Ba₃Sc₂O₅Te (P4/mmm, No. 123) by G₀W₀@r2SCAN => one-shot GW gap E_g to which the spectrum is adjusted 3.46 eV, calculated G0W0 band gap 3.46 eV
CaAl2Se4 (I422) by G₀W₀@r2SCAN => one-shot GW gap E_g to which the spectrum is adjusted 4.53 eV, calculated G0W0 band gap 4.53 eV
Ra2TiSnO6 (P63mc) by G₀W₀@r2SCAN => one-shot GW gap E_g to which the spectrum is adjusted 4.92 eV, calculated G0W0 band gap 4.92 eV
BaSbS₃ (P2₁/c, No. 14), gap: G0W0, wavelength: 589, thickness: 500 by G₀W₀@r2SCAN => one-shot GW gap E_g to which the spectrum is adjusted 3.33 eV
Hg₃TiMoO₂F₈ (Pc, No. 7), gap: G0W0, wavelength: 589, thickness: 500 by G₀W₀@r2SCAN => one-shot GW gap E_g to which the spectrum is adjusted 4.69 eV
LiTaMoO6 (P21/c), gap: G0W0, wavelength: 285, thickness: 500 by G₀W₀@r2SCAN => one-shot GW gap E_g to which the spectrum is adjusted 3.77 eV, calculated G0W0 band gap 3.77 eV
claudetite II (As₂O₃) by G₀W₀@r2SCAN => one-shot GW gap E_g to which the spectrum is adjusted 6.22 eV, calculated G0W0 band gap 6.22 eV; vs lab value: band gap = 4.0 eV (monoclinic)
MgTeCl₆ (P3̄1c, No. 163) by G₀W₀@r2SCAN => one-shot GW gap E_g to which the spectrum is adjusted 4.82 eV, calculated G0W0 band gap 4.82 eV
Ba₂TiGeO₆ (Fm3̄m, No. 225) by G₀W₀@r2SCAN => one-shot GW gap E_g to which the spectrum is adjusted 4.43 eV, calculated G0W0 band gap 4.43 eV
Ca₂TiSnO₆ (P2₁/c, No. 14) by G₀W₀@r2SCAN => one-shot GW gap E_g to which the spectrum is adjusted 4.52 eV, calculated G0W0 band gap 4.52 eV
AlSn4Ta3O13 (P1) by G₀W₀@r2SCAN => one-shot GW gap E_g to which the spectrum is adjusted 2.32 eV, calculated G0W0 band gap 2.32 eV
MgTiCl₆ (R3, No. 146) by G₀W₀@r2SCAN => one-shot GW gap E_g to which the spectrum is adjusted 4.44 eV, calculated G0W0 band gap 4.44 eV
RbB5C (Pm), gap: G0W0, wavelength: 1550, thickness: 500 by G₀W₀@r2SCAN => one-shot GW gap E_g to which the spectrum is adjusted 2.20 eV